DFT results

We ran r2SCAN+rVV10 on GaN (wurtzite), Mg content 8.33% and Ti content 8.33% of cation sites (stress-free, one quasi-random Ga40Mg4Ti4N48 cell) and found that its mean basal-plane Born effective charge of Ga (⊥ c) is 2.67 e, its mean Z*zz of Ga (z ∥ c) is 2.81 e, its mean basal-plane Born effective charge of Mg (⊥ c) is 1.86 e, its mean Z*zz of Mg (z ∥ c) is 2.12 e, its mean basal-plane Born effective charge of Ti (⊥ c) is 3.49 e and its mean Z*zz of Ti (z ∥ c) is 3.88 e.

We ran DD-r2SCAN on a tin vacancy neighboring an oxygen vacancy (VSn–VO) in rutile SnO₂ (in its lowest form at each charge) (remark: not checked against measurements) and found that its relaxation volume ΔV_rel of the -1 charge state, Fermi energy at the valence band edge is 5.9 Å^3 and its relaxation volume ΔV_rel of the -1 charge state, Fermi energy at the conduction band edge is -2.7 Å^3.

We ran rev-vdW-DF2 on rhodium cluster (n = 2) on a bare monoclinic-phase HfO₂(1̄11) substrate (lowest form found, unreacted with the surface) (remark: the same calculation in r2SCAN+rVV10 missed its lab check; rests on an intact structure that is metastable against reacting with the surface) and found that its average adatom–adatom binding energy per atom of the cluster, isolated-adatom reference (positive = attractive) is 0.74 eV and its reaction energy for cluster(N) → cluster(N−1) + isolated adatom, all adsorbed is 1.48 eV.

When an O atom (bonded to 3 Al at 1.79 to 1.99 Å; 1.6 Å into the amorphous Al2O3 from the interface) in a stack of a-Al₂O₃/SnO(001) heterostructure is calculated with HSE06 on HSE06+D3(BJ) geometries (remark: one small model of the interface), the ground-state intrinsic atomic orbital charge q_IAO of O is -0.91 e.

We ran DFT-r2SCAN on V_O defect in the interface region of a-HfO₂ on a-InGaZnO₄ (5.6 Å into the amorphous HfO2 from interface 2, total charge 0, reaction: the O vacancy + H2 → 2 H on its cations) (remark: one path at one site in one model; the H2 is bound to the site; may include a change elsewhere in the stack; only H's modes are counted; not checked against measurements) and found that its zero-point energy correction to the forward activation energy, with hydrogen is -0.146 eV, its zero-point energy correction to the forward activation energy, with deuterium is -0.103 eV, its zero-point energy correction to the reverse barrier for hydrogen is -0.149 eV, its zero-point shift of the backward barrier, ²H is -0.105 eV, its zero-point energy correction to the reaction energy, with hydrogen is 0.003 eV and its zero-point vibrational energy (ZPVE) correction to the energy of reaction, deuterium case is 0.002 eV.

When CCHCHO on Co(0001) is calculated with rev-vdW-DF2, the net Bader charge of the adsorbate is -0.84 e, the Δφ on adsorption at 0.85 nm² per adsorbate is -0.54 eV and the highest-frequency harmonic mode of the adsorbate is 3043 cm^-1.

When a rearranged form of amorphous InGaZnO4 with OH, after adsorbing 5.2 HCl per nm² (1.16 nm² cell) is calculated with r2SCAN+rVV10 (remark: a rebuilt layer, which a real surface needn't reach; one patch of a glass that a learned potential made), the average Bader charge before modification on lifted surface O bonded to 1 added H is -1.24 e and the mean net Bader charge after modification, lifted surface O atoms bonded to 1 added H atoms is -1.22 e.

We ran r2SCAN-D4//ωB97X-D3(BJ) on the gas-phase dissociative electron attachment e⁻ + Nb(SH) → Nb + SH⁻ (remark: not checked against measurements) and found that its thermochemical reaction threshold ΔE(0 K) is 1.34 eV.

We ran PBEsol + SOC + Landauer transport on the asymmetric 33.6° grain boundary (-2 -13 5)/(-3 -3 2) (Σ33) in fcc Au (remark: the same calculation in r2SCAN missed its lab check; a form of nearly equal energy has another resistance) and found that its resistance–area product (RA) is 0.353 fΩ m², its average reflection probability R for electrons incident from the (2̄ 1̄3 5) grain is 25.2 %, its average reflection probability R for electrons incident from the (3̄ 3̄ 2) grain is 21.6 % and its ballistic Landauer conductance per unit area is 0.6642 ×10¹⁵ S/m².

When an O atom (bonded to 1 Ga and 3 Zn; 2.49 Å from the defect) at interstitial H (charge -1; as a hydroxyl; nearest metals Ga at 2.3 Å, Zn at 2.3 Å, Zn at 2.4 Å, Zn at 2.6 Å and Zn at 2.7 Å) in amorphous gallium zinc oxide with an atomic Ga:Zn ratio of 1:2 is calculated with LAK on r2SCAN geometries (remark: such values missed their lab check; a learned potential made the glass; metals trap two of the electrons, and in HSE06 such forms are almost never as stable as charge +1; includes a lasting rearrangement of the glass), the C_Q (e²qQ/h) of ¹⁷O is -2.38 MHz.

When the reaction 2 AlH3(N(CH3)3)(g) + MoI4(g) → Mo(s) + 2 AlHI2(g) + 2 N(CH3)3(g) + 2 H2(g) is calculated with CCSD(T) with measured sublimation enthalpies, the change in enthalpy on reaction, ΔH, at 298 K is -2.74 eV.

We ran transition-state theory with Eckart tunneling on PW6B95-D3(BJ)//ωB97X-D3(BJ) on the gas-phase silylation AlCl3 + SiH2Cl2 → Al(SiHCl2)Cl2 + HCl (remark: not checked against measurements) and found that its log₁₀ of the rate coefficient in cm³ molecule⁻¹ s⁻¹ at 100 °C in the high-pressure limit is -36.3, its log₁₀ of the rate coefficient in cm³ molecule⁻¹ s⁻¹ at 200 °C in the high-pressure limit is -31.7, its log₁₀ of the rate coefficient in cm³ molecule⁻¹ s⁻¹ at 300 °C in the high-pressure limit is -28.6 and its log₁₀ of the rate coefficient in cm³ molecule⁻¹ s⁻¹ at 400 °C in the high-pressure limit is -26.5.

We ran DFT-HSE06 on a Ga dangling bond (backed by three N) with Si in place of the Ga near the interface of Al2O3 on Al0.25Ga0.75N(0001) (0.8 Å into the Al0.25Ga0.75N from interface 1, the Ga face, (0001), of Al0.25Ga0.75N against Al2O3) (remark: one site in one model; shallow levels aren't counted; the defect moves or rebonds away from this site; its depth differs with its charge) and found that its equilibrium charge state with EF = E_VBM of Al₀.₂₅Ga₀.₇₅N is 2 e and its stable charge state at the CBM of Al₀.₂₅Ga₀.₇₅N is 0.00 e.

We ran RPBE on rescaled r2SCAN geometries on a free-standing 0.46 nm diameter [100] nanowire of Ta (Im-3m) (3 atoms per repeat) (remark: functionals differ widely on its moments) and found that its maximum magnetic moment per atomic site is 0.00 μ_B.

We ran r2SCAN-D4//PBE0-D3(BJ) on the gas-phase reaction WO(OtBu)4 → WO(OtBu)3 + OtBu (remark: not checked against measurements) and found that its bond dissociation enthalpy at 298 K is 351.4 kJ mol⁻¹.

When perovskite SrTiO3 with 1 Y for Ti and 1 Ta for Ti in 8 formula units (lowest arrangement found, stress-free, space group P1) is calculated with DFT-PBEsol (remark: not checked against measurements), the lowest Γ-point optical phonon frequency (40-atom cell, no LO-TO splitting) is 67 cm^-1 and the highest zone-centre optical phonon frequency in the 40-atom cell without LO-TO splitting is 841 cm^-1.

When a freestanding 0.44-nm-thick (112)-oriented thin film of tetragonal Nb1 P1 (I4₁md, tetragonal) (4 atomic layers, unlike faces with the top one Nb-terminated) is calculated with PBEsol on rescaled r2SCAN geometries (remark: this method missed its lab check on elements' work functions), the average work function of the top and bottom surfaces is 4.61 eV.

We ran DD-RSH-CAM on Cu on Zn's site in zinc-blende ZnSe (F-43m) (remark: this method missed its lab check on levels) and found that its PL FWHM (300 K, electron capture, initial charge 0) is 0.26 eV.

We ran PBE0-D3(BJ) on the gas-phase reaction AlMe2(SiH3) → AlMe(SiH3) + Me (remark: not checked against measurements) and found that its bond dissociation enthalpy at 298 K is 324.0 kJ mol⁻¹ and its molar reaction entropy Δ_rS_m at 298 K and 1 bar is 148 J/(mol K).

When Ta in place of Hf at the 180° domain wall on (010) in polar orthorhombic (Pca21) Hf0.5Zr0.5O2 (with the tetragonal pattern reversed and the polar layers in register, which is locally Pbca, cations ordered in planes that alternate along c, charge +1, defect at (0, 0, 0) of the non-polar parent's cell, one defect per 53 Å² of wall) is calculated with LDA on r2SCAN+rVV10 geometries (remark: not checked against measurements; uncorrected for its images' field, which can attract the wall), the defect–domain-wall binding energy (positive = attractive) is -0.004 eV and the magnitude of the defect energy difference between the two domains is 0.001 eV.

When the third transition state in the aqueous cleavage of the Si-H bond of Si(OSiH3)3-H (a cluster model of silicon's native oxide) by NH2O⁻ (3 further explicit waters, etchant at 1 mol/L, associative path; at this point: Si-H breaks and H transfer) is calculated with B3LYP-D4/C-PCM, the Si–H_LG distance (LG: leaving group) is 1.839 Å and the magnitude of the imaginary vibrational frequency is 965 cm^-1.

When oxygen in an interstitial position neighboring the carbon self-interstitial (Oᵢ–Cᵢ) in 4H-SiC (4H polytype, charge +2, Cs symmetry, local vibrational mode: the 4th highest of 6 found about its light atoms, mostly of atoms other than the defect's C and O, in a phonon gap) is calculated with DFT-r2SCAN (remark: its lab check passed, but had no case like this; further local modes may be missing), the harmonic frequency ω is 710 cm^-1 and the harmonic wavenumber for ¹²C → ¹³C substitution at a site 1.39 Å from the C atom of the defect is 697 cm^-1.

We ran LAK on r2SCAN geometries on an In atom (bonded to 5 O; 3.03 Å from the defect) at interstitial H (charge -1; as a hydroxyl; nearest metals Zn at 2.3 Å, Ga at 2.3 Å, Zn at 2.6 Å, Zn at 2.7 Å and In at 2.7 Å) in a-InGaZnO (In:Ga:Zn = 4:2:3) (remark: such values missed their lab check, which had only other elements; a learned potential made the glass; metals trap two of the electrons, and in HSE06 such forms are almost never as stable as charge +1) and found that its ¹¹⁵In quadrupole coupling C_Q (eQV_zz/h) is 174 MHz.

When oxygen-deficient Y-doped rutile TiO₂ (2 Ti-site Y and 1 O vacancy in 8 f.u.) (lowest arrangement found, (101) film clamped to the lattice of MoO2, space group P1) is calculated with r2SCAN+rVV10 (remark: not checked against measurements), the mean bond distance around Ti is 1.905 Å, the minimum first-shell bond length R_min of Ti is 1.760 Å, the ECoN(Ti) is 4.9, the maximum atomic displacement of Ti relative to its ideal position is 0.46 Å, the mean bond distance around Y is 2.240 Å and the minimum first-shell bond length R_min of Y is 2.197 Å.

When the ligand transfer O* + NbF5 → O-NbF4* + F*, which hands F to a top Ga atom (originally bonded to 3 O) on β-Ga₂O₃ (010), clean surface (1.37 nm² cell) is calculated with rev-vdW-DF2//r2SCAN+rVV10 (remark: not checked against measurements; other bonds change too; the surface is metastable, as it has a lower form), the reaction energy from the separated reactants to the product, at the best site found is -4.01 eV.

We ran rev-vdW-DF2 on the reaction CH3C(C)CC(CH2)CH2* + O* → CH3C(C)CC(CH)CH2* + OH* on Ru(10-15) (remark: this method missed its lab check) and found that its ETS − EIS, with the reactants adsorbed separately as the initial state is 1.55 eV.

We ran optB88-vdW//rev-vdW-DF2 on SiH₃SiH₂SiH₂ adsorbed on the Si-terminated C54 TiSi₂(111) surface (remark: the same calculation in rev-vdW-DF2 missed its lab check) and found that its reaction energy of formation from gaseous SiH₄ and gaseous H₂ is -0.60 eV.

We ran DFT-r2SCAN on asymmetric high-angle Σ27 GB in fcc Rh (35.4°) with (1 4̄ 1) and (1̄1 4̄ 5) terminating planes and interstitial O (site ranked 75 of 146 from the most stable by a learned potential, 1.09 solute atoms per nm²) and found that its minimum O-Rh distance is 1.96 Å, its O solute Bader net charge is -0.88 e and its O solute Voronoi volume is 10.9 Å^3.

When gaseous NbF5(OH2) (name: aquapentafluoroniobium) is calculated with ωB97M-V without VV10//ωB97X-D3(BJ), the net dipole moment is 4.00 D.

When polar orthorhombic (Pca21) Hf0.5Zr0.5O2 with uncompensated vacancies on 3.12% of the O sites ((111) film at +2% biaxial strain, one quasi-random Hf16Zr16O62 cell) is calculated with DFT (LDA) (remark: not checked against measurements), the lattice constant a is 5.241 Å, the b lattice parameter is 5.043 Å and the lattice constant c is 5.025 Å.

We ran r2SCAN-D4//ωB97X-D3(BJ) on the gas-phase dissociative ionization e⁻ + HfCl3(NH2) → HfCl3 + NH2⁺ + 2 e⁻ (remark: not checked against measurements) and found that its thermochemical reaction threshold ΔE(0 K) is 15.58 eV.

We ran r2SCAN+rVV10//rev-vdW-DF2 on SiH₂OCH(CH₂N(CH₃)₂)(CH₃)* on Cu(111) (remark: the same calculation in rev-vdW-DF2 missed its lab check) and found that its formation energy with respect to gaseous CH₄, NH₃, H₂O, SiH₄ and H₂ is 2.81 eV.